crystal & space group & functional & density of states within about 0.4 eV of the Fermi level [states/eV per atom] & energy of mixing from W2MoReS8 and Ti2MoReS8 in the Pmm2 structure [meV/atom] \\
\hline
TiWMoReS$_8$ & #25 & PBE+D3(BJ) & 0.185 & -64.11 \\